{"formula": "Sr2CoScPO3", "sg": "P4/nmm", "xc": "r2SCAN", "Sr-projected mean phonon frequency [cm⁻¹]": 131, "Co-projected mean phonon frequency [cm⁻¹]": 194, "Sc-projected mean phonon frequency [cm⁻¹]": 331, "P-projected mean phonon frequency [cm⁻¹]": 287, "O-projected mean phonon frequency [cm⁻¹]": 366}
{"formula": "CaMg₂P₂", "sg": "No. 164", "xc": "r2SCAN", "Ca-projected mean phonon frequency [cm⁻¹]": 166, "Mg-projected mean phonon frequency [cm⁻¹]": 254, "P-projected mean phonon frequency [cm⁻¹]": 250}